{"compound": "(1 1 0)-oriented Al₄CoIr₅ surface", "space_group": "P4/mmm, tetragonal", "system": "8.4 Å film", "method": "PBEsol", "surface energy γ [J/m^2]": 2.3}
{"compound": "(1 0 0)-oriented ZnMg₂S₂Se surface", "space_group": "Cmc2₁, orthorhombic", "system": "6.0 Å film", "method": "HSE06", "calculated direct gap Eg,dir [eV]": 3.759}
{"compound": "Y4Ag3Zn", "space_group": "P4/mmm", "system": "Au substituting for Zn, 1 in 4", "method": "optB88-vdW", "remark": "doubtful: it includes the strain energy of another functional's geometry", "substitutional energy [eV]": -1.1}
{"compound": "Hg₃BeTe₃S", "space_group": "Pm, monoclinic", "method": "r2SCAN", "enthalpy of mixing ΔH_mix from the Amm2 end members BeHg₃Te₄ and BeHg₃S₄ [meV per atom]": 26.69}
{"compound": "Co₂VSi₃", "space_group": "R3m, rhombohedral", "system": "nickel replacing cobalt (next to 7 Si and 1 V), 1 in 8", "method": "r2SCAN", "DOS within ~0.4 eV of EF [states/eV per atom]": 0.360}
{"compound": "Nb₆Ta", "space_group": "I4/mmm, tetragonal", "method": "r2SCAN", "a-axis lattice constant [angstrom]": 3.303, "cell parameter along the c axis [angstrom]": 23.13}
{"compound": "La2RhPt3Si4", "space_group": "P-4m2", "method": "HSE06", "second-order elastic constant C44 [GPa]": 91.61, "Voigt-Reuss-Hill Poisson ratio ν_VRH": 0.296}
{"compound": "(1 0 0)-oriented ZrBaN₂ surface", "space_group": "P4/nmm, tetragonal", "system": "4.1 Å film", "method": "HSE06", "mean distance to the closest neighbouring atom [angstrom]": 2.143, "slab thickness between the outermost nuclei [angstrom]": 2.442, "closest atom–atom distance [angstrom]": 1.980}
{"compound": "AuIrCa", "space_group": "Imma, orthorhombic", "method": "r2SCAN", "compression modulus [GPa]": 131}
{"compound": "CoAg", "space_group": "P3m1", "system": "Pb substituting for Ag (site 1 of 2), 1 in 18", "method": "PBEsol", "DOS within ~0.4 eV of EF [states/eV per atom]": 0.807, "spin polarization P close to the Fermi level [%]": -57.56, "largest atomic spin magnetic moment [μB]": 1.877}
{"compound": "Cd2P3I", "space_group": "C2/c", "system": "Br substituting for I, 1 in 6", "method": "LDA", "remark": "doubtful: it includes the strain energy of another functional's geometry", "substitutional energy [eV]": -0.3}
{"compound": "InAgNi₄", "space_group": "F4̄3m, cubic", "method": "HISS", "remark": "not the ground state; doubtful", "DOS within ~0.4 eV of EF [states/eV per atom]": 0.558}
{"compound": "AlY₃O₆", "space_group": "R3̄, rhombohedral", "system": "neutral aluminum-on-yttrium antisite, 40-atom cell", "method": "r2SCAN", "average displacement of first-nearest-neighbor atoms away from the defect site [angstrom]": -0.174, "largest atomic shift in the host crystal [angstrom]": 0.595}
{"compound": "Ga₃In₅Sb₈", "space_group": "P1, triclinic", "system": "neutral gallium-on-indium antisite (site 4 of 5), 32-atom cell", "method": "M08-SO", "calculated maximum bandgap in the neighbourhood of the Fermi energy [eV]": 1.434, "calculated HOMO-LUMO gap [eV]": 1.434}
{"compound": "LaZrGe", "space_group": "P4/nmm", "system": "neutral Zr-on-La antisite, 24-atom cell", "method": "r2SCAN", "remark": "doubtful: the result may have an error that comes from the set-up or the analysis", "average displacement of first-nearest-neighbor atoms away from the defect site [angstrom]": -0.054}
{"compound": "Pd₃YSe₄", "space_group": "Pm3̄n, cubic", "system": "neutral hydrogen interstitial, 32-atom cell, from the pure elements", "method": "PBEsol", "formation energy [eV]": 1.3}
{"compound": "(112̄0)-oriented Cd₃STe₂ surface", "space_group": "P3m1, trigonal", "system": "11.1 Å film", "method": "HISS", "electron affinity (EA) [eV]": 3.8}
{"compound": "(1 1 0)-oriented PtRh₄Ti₅ surface", "space_group": "P4/mmm, tetragonal", "system": "8.2 Å film", "method": "HSEsol", "E_vac − EF [eV]": 4.4}
{"compound": "2H-MoTe₂", "system": "lanthanum replacing molybdenum, 1 in 8", "method": "r2SCAN", "total magnetization of the cell [μB]": 2.993, "largest atomic spin magnetic moment [μB]": 0.644}
{"compound": "(0 1 0)-oriented AlSc₅N₆ surface", "space_group": "Cmmm, orthorhombic", "system": "13.2 Å film", "method": "HSE06", "IP [eV]": 3.8}
{"compound": "NbTaHf", "space_group": "I4mm, tetragonal", "method": "HISS", "DOS within ~0.2 eV of EF [states/eV per atom]": 1.036, "Fermi velocity averaged over the Fermi surface [10⁵ m/s]": 4.571}
{"compound": "ScGe2TaO8", "space_group": "I-4m2", "system": "neutral H interstitial, 24-atom cell", "method": "HSE06", "calculated maximum bandgap in the neighbourhood of the Fermi energy [eV]": 4.178, "calculated HOMO-LUMO gap [eV]": 0.876, "total magnetization of the cell [μB]": 1}
{"compound": "V3W2Mo3", "space_group": "Immm", "system": "(100) surface, 4.6 Å film", "method": "HSE06", "E_vac − EF [eV]": 4.1}
{"compound": "W3Mo5", "space_group": "Im-3m", "system": "Pb substituting for Mo (next to 8 Mo), 1 in 20", "method": "r2SCAN", "substitutional energy [eV]": 2.2}
{"compound": "La2AgZn4Ge3", "space_group": "P-4m2", "system": "neutral Zn vacancy (site 3 of 3), 30-atom cell", "method": "r2SCAN", "average displacement of first-nearest-neighbor atoms away from the defect site [angstrom]": -0.184, "largest atomic shift in the host crystal [angstrom]": 0.351}
{"compound": "Ag3PSe4", "space_group": "Pmn21", "system": "Bi substituting for Ag (site 2 of 2), 1 in 12", "method": "PBEsol", "calculated maximum bandgap in the neighbourhood of the Fermi energy [eV]": 0.483, "calculated HOMO-LUMO gap [eV]": 0.483}
{"compound": "SrHfCu4Al2", "space_group": "P-6m2", "system": "Au substituting for Cu (7-fold site), 1 in 16", "method": "SevenNet-l3i5 (machine-learned potential)", "substitutional energy [eV]": -0.8}
{"compound": "AlHf₄C₂Sb", "space_group": "P6̄m2, hexagonal", "system": "tin replacing antimony, 1 in 4", "method": "r2SCAN", "substitutional energy [eV]": 0.0}
{"compound": "SnAu₂In₂", "space_group": "P3̄m1, trigonal", "method": "r2SCAN+SOC", "DOS within ~0.2 eV of EF [states/eV per atom]": 0.367}
{"compound": "In₂CuPSe₂", "space_group": "I4̄m2, tetragonal", "method": "PBEsol", "remark": "without LO-TO splitting", "highest optical phonon frequency at Γ [cm-1]": 310}
{"compound": "(1 0 0)-oriented Ta₂NiO₆ surface", "space_group": "P4₂/mnm, tetragonal", "system": "7.1 Å film", "method": "PBEsol", "surface energy γ [J/m^2]": 1.3}
{"compound": "Al₂Ga₆P₂SiSb₅", "space_group": "P1, triclinic", "system": "close pair", "method": "LDA", "remark": "doubtful: it includes the strain energy of another functional's geometry", "defect pairing energy (negative when pairing is favourable) [eV]": 0.180}